Simulation summary

scalar-relativistic Hartree-Fock gives an isolated Cl⁰–Sr⁰ atom pair (lowest-energy state found, with respect to the isolated atoms) (remark: not checked against measurements) a V(r = 0.5 Å) of 1244.9 eV, a V(r = 0.6 Å) of 713.8 eV, a V(r = 0.7 Å) of 449.4 eV, a V(r = 0.8 Å) of 298.0 eV, a V(r = 0.9 Å) of 201.1 eV and a V(r = 1 Å) of 134.6 eV.
r²SCAN+rVV10 predicts that Pca2₁ Hf<sub>0.5</sub>Zr<sub>0.5</sub>O<sub>2</sub> with 6.25% Ba on cation sites, compensated by vacancies on 3.12% of O sites ((111) film, +2% epitaxial strain, one Hf<sub>15</sub>Zr<sub>15</sub>Ba<sub>2</sub>O<sub>62</sub> SQS supercell) (remark: the polar phase is strongly distorted) has a mean Born effective charge on Ba atoms of 2.82 e, a mean Born effective charge on Hf atoms of 5.21 e, a mean Born effective charge on Zr atoms of 5.29 e and a mean Born effective charge on O atoms of -2.63 e.